Crystal & Case & Method & Remark & Standard deviation among samples of the formation energy at the energetically most favorable site, charge +1 [eV] & σ(E$_f$) across samples (lowest-energy site, q = -1, only the hydride for q = -1) [eV] \\
\hline
interstitial H in amorphous In-Ti oxide (In:Ti = 5:1) & Fermi level at the conduction band minimum, against ½H2 & HSE06 hybrid DFT & a learned potential made the glass; not checked against measurements; single trapped electrons weren't searched, and may be lower in hybrids & 0.21 & 0.13 \\